Computed values

We ran TASK on BeZnGe2As4 in I-4, no. 82 and found that its calculated excess of the least direct gap over the band gap in TASK is 0.33 eV.
We ran perturbation theory (r2SCAN) on Mg2ZnAs2 in P3m1, no. 156 (temperature: 900, bands: hse06, carriers: holes, doping: 19) and found that its electronic permittivity, as AMSET was given it is 10.8.
We ran r2SCAN on Fe2Co3Si(11-20) in P-3m1, no. 164 and found that its surface energy is 2.47 J/m².
We ran r2SCAN on R-phase BiFeO3(10-14) and found that its surface energy is 0.97 J/m².
We ran r2SCAN+rVV10, harmonic on BaAg4Te3 in P4/mmm, no. 123 and found that its lowest phonon among the waves that double the cell (negative if imaginary) by r2SCAN is 11 cm⁻¹, its highest phonon at Γ without the LO shift by r2SCAN is 141 cm⁻¹, its lowest optical phonon at Γ (negative if imaginary) by r2SCAN is 20 cm⁻¹, its mean phonon frequency by r2SCAN is 76 cm⁻¹, its zero-point energy by r2SCAN is 14.2 meV per atom and its ratio of the lowest phonon gap's upper edge to its lower (1 if there is no gap) by r2SCAN is 1.
We ran r2SCAN on Pd3As in I-4 and found that its magnetic moment is 0.00 μB per atom.
We ran Meep, on r2SCAN on CsCl-type LiMg and found that its wire-grid extinction ratio at 365 nm is 18.7 dB and its wire-grid transmittance at 365 nm is 71 %.
When MgHfO3 in R3c, no. 161 is calculated with Boltzmann equation in r2SCAN, the share of the lattice thermal conductivity that is tunnelling between modes at 300 K by the Boltzmann equation in r2SCAN is 2.29 %, the ratio of the best direction's lattice thermal conductivity to the worst's at 300 K by the Boltzmann equation in r2SCAN is 1.19, the lattice thermal conductivity in its worst direction at 300 K by the Boltzmann equation in r2SCAN is 11.36 W/(m K), the mean width of the phonons, as a share of their frequency, in r2SCAN at 300 K is 1.3 % and the mean lattice thermal conductivity at 300 K by the Boltzmann equation in r2SCAN is 12.08 W/(m K).
We ran r2SCAN on orthorhombic MnCoSi in Pnma, no. 62 and found that its formation energy is -0.46 eV per atom.
When LaRu2P2 in I4/mmm is calculated with r2SCAN, quasi-harmonic to first order, the mean linear thermal expansion at 300 K by r2SCAN is 8.2 10⁻⁶/K, the mean linear thermal expansion from 300 to 1000 K by r2SCAN is 8.8 10⁻⁶/K, the mean Grüneisen parameter at 300 K by r2SCAN is 1.303 and the thermal pressure coefficient at 300 K by r2SCAN is 2.75 MPa/K.
We ran r2SCAN on MgCdTe2(11-20) in R3m, no. 160 and found that its surface energy is 0.33 J/m².
We ran r2SCAN on ZrB in R-3m and found that its phonon-limited resistivity at 300 K along the best direction in r2SCAN, with any correction for spin-orbit coupling is 12.89 μΩ cm.
When Sc2SBr2 in R-3m, no. 166 is calculated with r2SCAN+D4, the calculated band gap is 0.00 eV.
When the (110) surface of HfZrSb in P4/nmm is calculated with r2SCAN, the work function is 3.62 eV.
We ran phonons at Γ and the response to a field (r2SCAN+rVV10) on OsSbTe in P2_1/c, no. 14 and found that its static permittivity, as AMSET was given it is 24.1 and its polar phonon's effective energy is 26 meV.
When Si2Se in Cmcm, no. 63 is calculated with r2SCAN, the formation energy is 0.02 eV per atom.
We ran Kwant, on bands from HSE06 with spin-orbit coupling on Sr2AlSbO6 in I4/m, no. 87 (donors: 5, acceptors: 5, bias: 0.3) (remark: or more) and found that its tunnelling resistance at zero bias is 5 log₁₀ of Ω cm².
We ran r2SCAN on Rb2W2O7 in P2_1/c, no. 14 and found that its lattice thermal conductivity in its best direction at 300 K by the Boltzmann equation in r2SCAN is 3.83 W/(m K).
Experiment gives Al2SiO5 (Pnma) a thermal conductivity of 9.11 W/(m K) (sillimanite, 298 K). When sillimanite (Al2SiO5) is calculated with Boltzmann equation in r2SCAN+rVV10, the share of the lattice thermal conductivity that is tunnelling between modes at 300 K by the Boltzmann equation in r2SCAN is 4.30 %, the ratio of the best direction's lattice thermal conductivity to the worst's at 300 K by the Boltzmann equation in r2SCAN is 2.23, the lattice thermal conductivity in its worst direction at 300 K by the Boltzmann equation in r2SCAN is 12.54 W/(m K), the mean width of the phonons, as a share of their frequency, at 300 K by the Boltzmann equation in r2SCAN is 0.85 % and the mean lattice thermal conductivity in r2SCAN with dispersion forces at 300 K is 18.3 W/(m K).
We ran PBEsol on YNiAl4 in Cmcm and found that its density is 4.19 g/cm³, its energy above competing phases is -12 meV/atom and its states at Fermi level is 0.35 per eV per atom.
When AgZn2InTe4(001) in I-42m, no. 121 is calculated with r2SCAN, the surface energy is 0.35 J/m².
We ran HSE06 on Ba4TiSn3Si12O36 in P312, no. 149 and found that its calculated band gap with spin-orbit coupling is 5.30 eV.
When PbLa2Te4 in I-42d, no. 122 is calculated with HSE06, the calculated band gap is 1.78 eV.
When LiCaN in Pnma, no. 62 is calculated with optB86b-vdW, the magnetic moment is 0.00 μB per atom.